Simulation summary

crystal	symmetry	case	method	remark	result
WMo3S4Te4	Pm	-1.5% biaxial strain in the (001) plane	DFT (PBE)	doubtful	electron effective mass 0.57 m_e
zinc blende HfC	-	+1.5% uniaxial strain along [001]	DFT (PBE)	-	theoretical minimum direct band gap 0.283 eV
GeIn2S2Te2	I-4m2	on the lattice of GeSc2S2Te2	DFT (PBE)	-	electronic density of states near the Fermi level (within about 0.2 eV) 0.269 states/eV per atom
ordered Ga2S1.5Te1.5	Immm, #71	at 2 GPa	r2SCAN meta-GGA	-	average volume per atom 21.5 A^3/atom
Pt2Co2SiGe3	Pm	-	PET-OMat-S (machine-learned potential)	without LO-TO splitting	ω_max(Γ) 376 cm⁻¹
Si5C3Ge2	Cm, #8	-	DFT (PBEsol)	-	electronic density of states near the Fermi level (within about 0.2 eV) 0.175 states/eV per atom
BaSnO2	P4mm, #99	-	PBE0@PBE	-	theoretical Eg 1.92 eV
LiCoF4	P21/c, #14	spins alternating (001) planes	DFT (PBE)	-	theoretical Eg 0.37 eV